{"compound": "rhombohedral ordered Mg0.5Zn0.5Se", "space_group": "R3m", "method": "GLLB-SC", "me* [mₑ]": 0.16}
{"compound": "triclinic ordered CaZn0.25Hg0.75As", "space_group": "P1", "method": "HISS", "me* [mₑ]": 0.23}
{"compound": "monoclinic CaAuO2", "space_group": "C2/m", "method": "LDA", "me* [mₑ]": 0.33}
{"compound": "trigonal RbAu3Te2", "space_group": "P-3m1", "method": "optPBE-vdW", "remark": "doubtful: it relaxed to a cell whose proportions differ from the given one's by over 8%", "me* [mₑ]": 0.30}
{"compound": "trigonal LiBiF6", "space_group": "P312", "method": "MVS", "me* [mₑ]": 1.10}
{"compound": "tetragonal K2HgSe2", "space_group": "I4/mmm", "method": "SOGGA11", "me* [mₑ]": 0.58}
{"compound": "orthorhombic In2S2Se", "space_group": "Imm2", "method": "HLE16", "me* [mₑ]": 0.34}
{"compound": "tetragonal BeHg4Se5", "space_group": "I-4", "method": "MGGAC", "me* [mₑ]": 0.09}
{"compound": "monoclinic Ag2MgGeSe2Te2", "space_group": "C2", "method": "HSE06", "me* [mₑ]": 0.13}
{"compound": "orthorhombic ordered Rb1.5K1.5TeF", "space_group": "Fmmm", "method": "LDA", "me* [mₑ]": 0.24}
{"compound": "tetragonal ordered Mg0.5Cd0.25Zn0.25Te", "space_group": "I-42m", "method": "PBEsol", "me* [mₑ]": 0.12}
{"compound": "InBN2", "space_group": "P-4m2", "method": "EV93", "me* [mₑ]": 0.17}